{"formula": "orthorhombic Cu2Bi2HfO4SeS", "sg": "#63", "xc": "DFT-PBEsol", "remark": "doubtful: the cell and its end members may not have kept one structure", "enthalpy of mixing ΔH_mix from the I4/mmm end members Cu2Bi2HfO4Se2 and Cu2Bi2HfO4S2 [meV per atom]": 3.315}
{"formula": "orthorhombic Cu4Bi4Hf2O8SeS3", "sg": "#38", "xc": "SevenNet-l3i5 (machine-learned potential)", "remark": "doubtful: the cell and its end members may not have kept one structure", "enthalpy of mixing ΔH_mix from the I4/mmm end members Cu2Bi2HfO4Se2 and Cu2Bi2HfO4S2 [meV per atom]": 0.264}